Calculated properties

## MnIn₁₂ [Im3̄]
DFT-r2SCAN results
net magnetization: 0.30 Bohr magnetons per atom

## CoNi4Cu3 [Cmmm]
DFT-PBEsol results
net magnetization: 0.46 Bohr magnetons per atom